Task: estimate the HSE06 (partly with r2SCAN force constants) + T-matrix and Boltzmann transport result for phosphorus replacing carbon (P_C) in zincblende silicon carbide (q = +1, defect density 1×10²⁰ cm⁻³, without phonon-carrier scattering) (remark: the same calculation in r2SCAN missed its lab check on dopants that give free carriers; the defect's scattering is probably a little low).
Answer: ⟨τ_ph-def⁻¹⟩ at 2 THz 0.061 ns⁻¹, ⟨τ_ph-def⁻¹⟩ at 3 THz 0.37 ns⁻¹, ⟨τ_ph-def⁻¹⟩ at 4 THz 1.5 ns⁻¹, ⟨τ_ph-def⁻¹⟩ at 6 THz 23 ns⁻¹, ⟨τ_ph-def⁻¹⟩ at 8 THz 140 ns⁻¹ and ⟨τ_ph-def⁻¹⟩ at 12 THz 62 ns⁻¹